Compound & Symmetry & System & Method & Calculated bandgap [eV] \\
\hline
Al6BAs7 & R3m, rhombohedral & cell parameters taken from Al6BP7 & DFT-r2SCAN & 0.9 \\
Ba2AlGaSn2H2 & P3m1 & +1.5% uniaxial strain along [0001] & DFT-HSE06 & 1.0 \\